compound & space group & case & functional & result \\
\hline
CaScAu$_{2}$Pb$_{2}$ & P$\bar{3}$m1, no. 164 & - & r2SCAN+rVV10 & density of electronic states g(E) within roughly 0.2 eV on either side of the Fermi level 0.502 states/eV per atom \\
NiPd$_{4}$Al$_{5}$ & P4/mmm, no. 123 & on the lattice of NiCu4Al5 & LAK & density of electronic states g(E) within roughly 0.2 eV on either side of the Fermi level 0.304 states/eV per atom \\
NbCuNi$_{6}$ & Cmmm, no. 65 & -2% biaxial strain in the (001) plane & HSE12 & density of electronic states g(E) within roughly 0.2 eV on either side of the Fermi level 0.275 states/eV per atom; strain energy per atom 9.606 meV per atom; half-trace of the in-plane stress tensor (compression negative) -6.660 GPa \\
Ti3S4Se2 & P3m1 & - & rSCAN & density of electronic states g(E) within roughly 0.2 eV on either side of the Fermi level 0.184 states/eV per atom \\
AuAg$_{3}$ & P6$_{3}$/mmc, no. 194 & - & hybrid DFT (HSE06) & density of electronic states g(E) within roughly 0.2 eV on either side of the Fermi level 0.261 states/eV per atom \\
BaGe$_{2}$Si$_{2}$ & P$\bar{3}$m1, no. 164 & - & DFT (r2SCAN) & density of electronic states g(E) within roughly 0.2 eV on either side of the Fermi level 0.239 states/eV per atom; unscreened plasma energy averaged over polarisation directions 4.167 eV; basal-plane Drude plasma energy ħω_p 4.600 eV; bare c-axis plasma frequency ω$_{p}$,c 3.127 eV; direction-averaged ρλ 25.02 10⁻¹⁶ Ω m²; basal-plane resistivity scaling figure of merit (ρ$_{0λ}$) 21.77 10⁻¹⁶ Ω m² \\
GaAl$_{2}$N$_{2}$P & P3m1, no. 156 & - & DFT (r2SCAN) & density of electronic states g(E) within roughly 0.2 eV on either side of the Fermi level 0.059 states/eV per atom; basal-plane Drude plasma energy ħω_p 1.739 eV; direction-averaged ρλ 96.81 10⁻¹⁶ Ω m²; basal-plane resistivity scaling figure of merit (ρ$_{0λ}$) 74.41 10⁻¹⁶ Ω m² \\
ScW$_{5}$ & Cmmm, no. 65 & - & HSE03+SOC & density of electronic states g(E) within roughly 0.2 eV on either side of the Fermi level 0.478 states/eV per atom \\
AuSnSb & F$\bar{4}$3m, no. 216 & - & OFR2 & density of electronic states g(E) within roughly 0.2 eV on either side of the Fermi level 0.356 states/eV per atom; average v$_{F}$ 6.258 10⁵ m/s \\
ZrTiSi & Fmmm, no. 69 & - & hybrid DFT (HSE06) & density of electronic states g(E) within roughly 0.2 eV on either side of the Fermi level 0.358 states/eV per atom \\
tungsten phosphide & I4$_{1}$md, no. 109 & - & DFT (r2SCAN) & density of electronic states g(E) within roughly 0.2 eV on either side of the Fermi level 0.506 states/eV per atom; average v$_{F}$ 4.972 10⁵ m/s; unscreened plasma energy averaged over polarisation directions 5.092 eV; basal-plane Drude plasma energy ħω_p 4.954 eV; bare c-axis plasma frequency ω$_{p}$,c 5.357 eV; direction-averaged ρλ 10.47 10⁻¹⁶ Ω m² \\
Pt$_{2}$AgSn & Fm$\bar{3}$m, no. 225 & - & WC & density of electronic states g(E) within roughly 0.2 eV on either side of the Fermi level 0.418 states/eV per atom; average v$_{F}$ 8.924 10⁵ m/s \\